First-principles data

Q: What does rev-vdW-DF2 give for Ti(NH3)Br(a) → Ti(NH3)(a) + Br(a) on TiN(100)-N/Ti?
A: The Ti-Br distance in the transition state (breaking bond) is 4.49 Å, the magnitude of the transition state's imaginary frequency (rigid slab) is 21 cm-1, the net Bader charge on the adsorbate in the transition state is 0.32 e and the zero-point correction to the forward barrier is 0.00 eV.

Q: What does rev-vdW-DF2 give for the reaction TiBr4* → TiBr3* + Br* on Si-terminated C54-TiSi2(111) precovered with 10.3 Cl per nm² (1.36 nm² cell) (remark: the layer has a lower arrangement that the search missed; the saddle has no imaginary mode on a rigid slab; the surface itself rearranges; counts from the reactant's rearranged layer; the top may be too high, as its layer is in a higher form than the reactant's; may include a further rebuilding of the surface)?
A: The Ti-Br distance in the transition state (breaking bond) is 3.87 Å, the net Bader charge on the adsorbate in the transition state is -0.04 e and the zero-point correction to the forward barrier is 0.00 eV.